First-principles data

According to DSH, Al$_2$B$_2$InN$_5$ (space group Imm2) (-3% uniaxial deformation along [001]) has a computed electronic band gap of 4.35 eV.

At the HSE12 level, CdIn$_6$W$_3$Zn$_2$ (space group Fmmm) shows a volume per atom of 18.3 Å3/atom.